Computed values

first transition state in the aqueous oxidation of the Si-Si bond of Si(OH)3-SiH3 (a cluster model of silicon) by H2O2, 4 further explicit waters, etchant at 1 mol/L, multistep oxidation; at this point: Si-O forms and H transfer by ωB97M-V/SMD//B3LYP-D4 → Si-Si Wiberg bond order (bond to the leaving group) 0.85, intrinsic atomic orbital charge on the central Si 1.53 e, intrinsic atomic orbital charge on the leaving Si 0.26 e, Si-O Wiberg bond order (forming bond) 0.36
the third transition state in the aqueous cleavage of the Si-Si bond of SiHF2-SiH3 (a cluster model of silicon) by F⁻, 3 further explicit waters, etchant at 1 mol/L, associative path; at this point: Si-Si breaks by ωB97M-V/SMD//B3LYP-D4 → Si-Si Wiberg bond order (bond to the leaving group) 0.20, intrinsic atomic orbital charge on the central Si 1.72 e, intrinsic atomic orbital charge on the leaving Si -0.26 e